{"formula": "NiLa6Ge2S14", "sg": "P3", "case": "absolute temperature 600 K", "xc": "r²SCAN", "lattice thermal conductivity within one 100 nm grain (a) [W/(m K)]": 0.71, "lattice thermal conductivity within one 100 nm grain (b) [W/(m K)]": 0.71, "lattice thermal conductivity within one 100 nm grain (c) [W/(m K)]": 0.83}
{"formula": "Ca2RhTiO6", "sg": "P21/c", "case": "at 600 K", "xc": "r²SCAN", "lattice thermal conductivity within one 100 nm grain (a) [W/(m K)]": 2.7, "lattice thermal conductivity within one 100 nm grain (b) [W/(m K)]": 2.8, "lattice thermal conductivity within one 100 nm grain (c) [W/(m K)]": 3.0}
{"formula": "RbKHg2As2", "sg": "P-3m1", "case": "at 300 K", "xc": "r2SCAN+rVV10", "remark": "metallic, and in good metals electrons carry most of the heat; the lattice part leaves out scattering by electrons, so may be too high", "lattice thermal conductivity within one 100 nm grain (a) [W/(m K)]": 1.3, "lattice thermal conductivity within one 100 nm grain (b) [W/(m K)]": 1.3, "lattice thermal conductivity within one 100 nm grain (c) [W/(m K)]": 0.40}
{"formula": "CaCuMnTe3", "sg": "P21/m", "case": "at 300 K", "xc": "r2SCAN+rVV10", "remark": "metallic, and in good metals electrons carry most of the heat; the lattice part leaves out scattering by electrons, so may be too high", "lattice thermal conductivity within one 100 nm grain (a) [W/(m K)]": 0.58, "lattice thermal conductivity within one 100 nm grain (b) [W/(m K)]": 1.3, "lattice thermal conductivity within one 100 nm grain (c) [W/(m K)]": 0.62}
{"formula": "GdO2", "sg": "C2/m", "case": "at 300 K", "xc": "r²SCAN", "lattice thermal conductivity within one 100 nm grain (a) [W/(m K)]": 8.3, "lattice thermal conductivity within one 100 nm grain (b) [W/(m K)]": 7.7, "lattice thermal conductivity within one 100 nm grain (c) [W/(m K)]": 5.8}
{"formula": "InBa2SbO", "sg": "P21/m", "case": "absolute temperature 300 K", "xc": "r2SCAN+rVV10", "lattice thermal conductivity within one 100 nm grain (a) [W/(m K)]": 1.3, "lattice thermal conductivity within one 100 nm grain (b) [W/(m K)]": 2.2, "lattice thermal conductivity within one 100 nm grain (c) [W/(m K)]": 1.1}
{"formula": "Mo2Te3Se", "sg": "P-6m2", "case": "at 600 K", "xc": "r2SCAN+rVV10", "lattice thermal conductivity within one 100 nm grain (a) [W/(m K)]": 9.0, "lattice thermal conductivity within one 100 nm grain (b) [W/(m K)]": 9.0, "lattice thermal conductivity within one 100 nm grain (c) [W/(m K)]": 0.29}
{"formula": "UAgTlSe3", "sg": "Cmcm", "case": "absolute temperature 300 K", "xc": "r2SCAN+rVV10", "lattice thermal conductivity within one 100 nm grain (a) [W/(m K)]": 0.90, "lattice thermal conductivity within one 100 nm grain (b) [W/(m K)]": 0.25, "lattice thermal conductivity within one 100 nm grain (c) [W/(m K)]": 0.62}
{"formula": "monoclinic aluminium niobate", "case": "absolute temperature 300 K", "xc": "r²SCAN", "lattice thermal conductivity within one 100 nm grain (a) [W/(m K)]": 5.4, "lattice thermal conductivity within one 100 nm grain (b) [W/(m K)]": 9.1, "lattice thermal conductivity within one 100 nm grain (c) [W/(m K)]": 6.3}
{"formula": "YWB4", "sg": "Pbam", "case": "at 300 K", "xc": "r²SCAN", "lattice thermal conductivity within one 100 nm grain (a) [W/(m K)]": 13, "lattice thermal conductivity within one 100 nm grain (b) [W/(m K)]": 11, "lattice thermal conductivity within one 100 nm grain (c) [W/(m K)]": 16}
{"formula": "AlSr3O4F", "sg": "I4/mcm", "case": "absolute temperature 300 K", "xc": "r²SCAN", "lattice thermal conductivity within one 100 nm grain (a) [W/(m K)]": 1.8, "lattice thermal conductivity within one 100 nm grain (b) [W/(m K)]": 1.8, "lattice thermal conductivity within one 100 nm grain (c) [W/(m K)]": 1.5}
{"formula": "PtMnBaO6", "sg": "P312", "case": "absolute temperature 600 K", "xc": "r²SCAN", "lattice thermal conductivity within one 100 nm grain (a) [W/(m K)]": 3.2, "lattice thermal conductivity within one 100 nm grain (b) [W/(m K)]": 3.2, "lattice thermal conductivity within one 100 nm grain (c) [W/(m K)]": 1.3}
{"formula": "Ca4As2S", "sg": "I-42d", "case": "at 600 K", "xc": "r²SCAN", "lattice thermal conductivity within one 100 nm grain (a) [W/(m K)]": 0.98, "lattice thermal conductivity within one 100 nm grain (b) [W/(m K)]": 0.98, "lattice thermal conductivity within one 100 nm grain (c) [W/(m K)]": 1.2}
{"formula": "CdMgGe2As4", "sg": "I-4", "case": "absolute temperature 600 K", "xc": "r2SCAN+rVV10", "lattice thermal conductivity within one 100 nm grain (a) [W/(m K)]": 2.2, "lattice thermal conductivity within one 100 nm grain (b) [W/(m K)]": 2.2, "lattice thermal conductivity within one 100 nm grain (c) [W/(m K)]": 1.9}
{"formula": "Sn4MnTe5", "sg": "I4", "case": "absolute temperature 300 K", "xc": "r2SCAN+rVV10", "lattice thermal conductivity within one 100 nm grain (a) [W/(m K)]": 0.95, "lattice thermal conductivity within one 100 nm grain (b) [W/(m K)]": 0.95, "lattice thermal conductivity within one 100 nm grain (c) [W/(m K)]": 1.2}
{"formula": "MgIn2O4", "sg": "Imma", "case": "at 600 K", "xc": "r²SCAN", "lattice thermal conductivity within one 100 nm grain (a) [W/(m K)]": 5.1, "lattice thermal conductivity within one 100 nm grain (b) [W/(m K)]": 5.5, "lattice thermal conductivity within one 100 nm grain (c) [W/(m K)]": 4.4}
{"formula": "MnPd2O6", "sg": "P-31m", "case": "at 300 K", "xc": "r2SCAN+rVV10", "lattice thermal conductivity within one 100 nm grain (a) [W/(m K)]": 63, "lattice thermal conductivity within one 100 nm grain (b) [W/(m K)]": 63, "lattice thermal conductivity within one 100 nm grain (c) [W/(m K)]": 3.0}
{"formula": "Sc2Se3 (scandium(III) selenide)", "sg": "Immm", "case": "absolute temperature 600 K", "xc": "r²SCAN", "lattice thermal conductivity within one 100 nm grain (a) [W/(m K)]": 3.1, "lattice thermal conductivity within one 100 nm grain (b) [W/(m K)]": 2.9, "lattice thermal conductivity within one 100 nm grain (c) [W/(m K)]": 1.4}
{"formula": "MgZnO2", "sg": "I-42d", "case": "at 300 K", "xc": "r²SCAN", "lattice thermal conductivity within one 100 nm grain (a) [W/(m K)]": 13, "lattice thermal conductivity within one 100 nm grain (b) [W/(m K)]": 13, "lattice thermal conductivity within one 100 nm grain (c) [W/(m K)]": 14}
{"formula": "RuBa3NaO6", "sg": "R-3c", "case": "absolute temperature 300 K", "xc": "r²SCAN", "lattice thermal conductivity within one 100 nm grain (a) [W/(m K)]": 2.5, "lattice thermal conductivity within one 100 nm grain (b) [W/(m K)]": 2.5, "lattice thermal conductivity within one 100 nm grain (c) [W/(m K)]": 2.9}
{"formula": "norbergite-type Fe3BO6", "case": "absolute temperature 300 K", "xc": "r2SCAN+U", "lattice thermal conductivity within one 100 nm grain (a) [W/(m K)]": 4.2, "lattice thermal conductivity within one 100 nm grain (b) [W/(m K)]": 5.0, "lattice thermal conductivity within one 100 nm grain (c) [W/(m K)]": 4.8}
{"formula": "HfNd2S5", "sg": "Pnma", "case": "absolute temperature 600 K", "xc": "r²SCAN", "lattice thermal conductivity within one 100 nm grain (a) [W/(m K)]": 1.0, "lattice thermal conductivity within one 100 nm grain (b) [W/(m K)]": 1.6, "lattice thermal conductivity within one 100 nm grain (c) [W/(m K)]": 1.4}
{"formula": "HgMg3O4", "sg": "Pmn21", "case": "absolute temperature 600 K", "xc": "r²SCAN", "lattice thermal conductivity within one 100 nm grain (a) [W/(m K)]": 3.7, "lattice thermal conductivity within one 100 nm grain (b) [W/(m K)]": 2.8, "lattice thermal conductivity within one 100 nm grain (c) [W/(m K)]": 4.6}
{"formula": "IrAlMnO6", "sg": "P-31c", "case": "absolute temperature 600 K", "xc": "r2SCAN+U", "remark": "metallic, and in good metals electrons carry most of the heat; the lattice part leaves out scattering by electrons, so may be too high", "lattice thermal conductivity within one 100 nm grain (a) [W/(m K)]": 4.1, "lattice thermal conductivity within one 100 nm grain (b) [W/(m K)]": 4.1, "lattice thermal conductivity within one 100 nm grain (c) [W/(m K)]": 3.2}
{"formula": "Pd3Rb2S4", "sg": "Fmmm", "case": "absolute temperature 300 K", "xc": "r²SCAN", "lattice thermal conductivity within one 100 nm grain (a) [W/(m K)]": 2.9, "lattice thermal conductivity within one 100 nm grain (b) [W/(m K)]": 2.6, "lattice thermal conductivity within one 100 nm grain (c) [W/(m K)]": 0.33}
{"formula": "farringtonite Mg3(PO4)2", "sg": "P21/c", "case": "at 600 K", "xc": "r²SCAN", "lattice thermal conductivity within one 100 nm grain (a) [W/(m K)]": 4.1, "lattice thermal conductivity within one 100 nm grain (b) [W/(m K)]": 2.5, "lattice thermal conductivity within one 100 nm grain (c) [W/(m K)]": 3.6}
{"formula": "VRbBr3", "sg": "P63cm", "case": "absolute temperature 300 K", "xc": "r2SCAN+U+rVV10", "lattice thermal conductivity within one 100 nm grain (a) [W/(m K)]": 0.26, "lattice thermal conductivity within one 100 nm grain (b) [W/(m K)]": 0.26, "lattice thermal conductivity within one 100 nm grain (c) [W/(m K)]": 1.3}
{"formula": "Sr10MgRu4O20", "sg": "I4/m", "case": "at 300 K", "xc": "r²SCAN", "lattice thermal conductivity within one 100 nm grain (a) [W/(m K)]": 2.9, "lattice thermal conductivity within one 100 nm grain (b) [W/(m K)]": 2.9, "lattice thermal conductivity within one 100 nm grain (c) [W/(m K)]": 2.3}
{"formula": "RuFeSrO6", "sg": "P312", "case": "absolute temperature 600 K", "xc": "r2SCAN+U", "lattice thermal conductivity within one 100 nm grain (a) [W/(m K)]": 3.7, "lattice thermal conductivity within one 100 nm grain (b) [W/(m K)]": 3.7, "lattice thermal conductivity within one 100 nm grain (c) [W/(m K)]": 1.7}
{"formula": "Co2LiO4", "sg": "P2/m", "case": "absolute temperature 300 K", "xc": "r2SCAN+U", "lattice thermal conductivity within one 100 nm grain (a) [W/(m K)]": 15, "lattice thermal conductivity within one 100 nm grain (b) [W/(m K)]": 20, "lattice thermal conductivity within one 100 nm grain (c) [W/(m K)]": 3.2}
{"formula": "Sr6TeSe2S3", "sg": "C2/m", "case": "at 600 K", "xc": "r2SCAN+rVV10", "lattice thermal conductivity within one 100 nm grain (a) [W/(m K)]": 1.6, "lattice thermal conductivity within one 100 nm grain (b) [W/(m K)]": 1.9, "lattice thermal conductivity within one 100 nm grain (c) [W/(m K)]": 1.7}
{"formula": "neodymium aluminate perovskite", "sg": "R-3c", "case": "absolute temperature 300 K", "xc": "r²SCAN", "lattice thermal conductivity within one 100 nm grain (a) [W/(m K)]": 5.4, "lattice thermal conductivity within one 100 nm grain (b) [W/(m K)]": 5.4, "lattice thermal conductivity within one 100 nm grain (c) [W/(m K)]": 7.8}